First-principles data

a bilayer of α-In2Se3 (fourfold side down) on α-In2Se3 (fourfold side up) sliding from AcBbA BcCaB to AcBbA CaAbC stacking, at +2% biaxial strain, sites lettered from the bottom, anions in capitals by rev-vdW-DF2 (remark: not checked against measurements; a layer's own planes slip at some shifts, so it may keep its form only by symmetry; sensitive to the choice of valence shells; a change to the β form may be easier than sliding) => sliding barrier 23.51 meV per unit cell, sliding barrier per area 1.586 meV/Å²